Calculated properties

formula & symmetry & functional & atomic volume [Å³/atom] \\
\hline
Y$_{2}$Pt$_{5}$P$_{2}$ & No. 123 & PET-OMat-S (machine-learned potential) & 17.1 \\